product complex of the gas-phase reaction Ru(C2H5)Cp(CO)2 + SiH(OSiH3)3 → RuH(C2H5)(CO)2 + Si(OSiH3)3(cyclo[CHCHCHCHCH]), singlet; second reactant: a molecular model of a hydride; surface modeled: silica
functional: ωB97M-V//ωB97X-D3(BJ)
remark: not checked against measurements
enthalpy at 298 K relative to the separated reactants: 65.6 kJ/mol

4H-carborundum, complex formed by an interstitial N atom and a substitutional S impurity at the C site, 4H polytype, charge -1, on the C site with 4 Si at 1.88 to 1.90 Å, atom: S with 4 Si at 2.08 to 2.28 Å and 1 N at 2.36 Å, part of the defect
functional: r²SCAN
Bader charge of S (ground state): -1.57 e

isolated slab with 16 metal-atom layers built from bulk ferroelectric Pca21 Hf0.5Zr0.5O2 in the (101) orientation, polar axis along c, alternating Hf and Zr planes, clean surfaces
functional: r2SCAN+rVV10
remark: not checked against measurements; includes the effect of the field from its faces' net charge; it may have no barrier to the lower form; only metastable
excess stress per face along the cell's 5.04 Å edge (positive if tensile): -5.44 N/m
excess stress per face perpendicular to the cell's 5.04 Å edge (positive if tensile): 0.73 N/m
magnitude of the shear excess stress per face along the cell's 5.04 Å edge: 0.49 N/m

aluminium nitride (AlN), complex formed by a vacant Al site and a substitutional Ge impurity at the Al site, charge 0, spin 1, about C1 symmetry, nucleus: Al with 4 N at 1.87 to 1.91 Å, 4.6 Å from the atom with the most spin
functional: HSE
remark: the isotropic part lacks core polarization
principal ²⁷Al hyperfine value (smallest in size): -13.0 MHz
principal ²⁷Al hyperfine value (middle in size): -14.4 MHz
principal ²⁷Al hyperfine value (largest in size): -14.7 MHz